First-principles data

crystal, symmetry, method, result
Ba3BAsS7, #62, r2SCAN+rVV10 shifted to the HSE06 gap, index of refraction along a at a wavelength of 589 nm 2.23; refractive index along the b axis at 589 nm 2.36; refractive index for 589 nm light polarised parallel to the c-axis 2.33
Mg3Zr, #221, r2SCAN, ΔHf 0.03 eV/atom
Ni2IrZn8, C2/m, r2SCAN, Re εr at 633 nm wavelength -2.5; dielectric loss factor ε″ at 633 nm wavelength 17
Pd6AuSn2, #12, r2SCAN, density of states at the Fermi level with spin-orbit coupling 0.35 per eV per atom
Rb4Y3PuSe8, #166, r2SCAN+rVV10, dNN(Y–Se) 2.89 Å; dNN(Pu–Se) 2.93 Å; dNN(Rb–Se) 3.38 Å
Hf8CN4, #166, r2SCAN, mean imaginary part of the interband dielectric function from 800 to 2500 nm 29
TmMo2SbO9, #15, r2SCAN, volume per atom 15.2 Å³ per atom
NaPbInTe3, #11, r2SCAN+rVV10, calculated bandgap energy 0.42 eV
YAgGe2S6, #15, r2SCAN shifted to the HSE06 gap, calculated absorption onset energy minus bandgap 0.17 eV; photon energy at which the direct absorption coefficient reaches 10 μm⁻¹ 2.98 eV; optical absorption coefficient for vertical transitions at a wavelength of 589 nm 0.00 per μm; ideal solar conversion efficiency of a 0.5 micron thick PV cell without phonon-assisted absorption 8.6 %
TiO(SO4), #62, r2SCAN, energy separation ΔE to the next valence band 0.00 eV
Np6PuO12, #148, r2SCAN, dNN(Np–O) 2.29 Å; dNN(Pu–O) 2.31 Å
BaSrNb2O6, #123, r2SCAN, ħω_p 4.73 eV; rms band velocity at the Fermi level 6.91 ×10⁵ m/s; ρλ 15.2 ×10⁻¹⁶ Ω m²; min. plasma freq. 4.73 eV; largest intraband plasma frequency 4.75 eV; resistivity–mean free path product along the best axis 15.0 ×10⁻¹⁶ Ω m²
BaLa5S8, #82, r2SCAN, maximum ρλ over the transport axes 44.3 ×10⁻¹⁶ Ω m²
Ca2Au3Ga5, Cmc21, r2SCAN, ħω_p 4.34 eV; rms band velocity at the Fermi level 6.56 ×10⁵ m/s; ρλ 17.9 ×10⁻¹⁶ Ω m²; min. plasma freq. 3.04 eV; largest intraband plasma frequency 5.25 eV; resistivity–mean free path product along the best axis 12.3 ×10⁻¹⁶ Ω m²
MgAg2In, #194, r2SCAN, Ag 4d electron count per atom (filled states) 9.8; barycentre of the filled part of the Ag 4d band referenced to the Fermi energy -5.31 eV; In 5s electron count per atom (filled states) 1.5; barycentre of the filled part of the In 5s band referenced to the Fermi energy -5.73 eV; In 5p electron count per atom (filled states) 2.8; barycentre of the filled part of the In 5p band referenced to the Fermi energy -2.85 eV
C13H9BrF3N, #11, r2SCAN+rVV10, density-of-states mass of conduction electrons 3.0 mₑ; NC (300 K) 1.3e+20 per cm³; energy separation between the two lowest conduction bands 0.15 eV; hole effective mass mh* 4.2 mₑ; valence-band density-of-states effective mass 5.6 mₑ; valence band effective density of states Nv at 300 K 3.3e+20 per cm³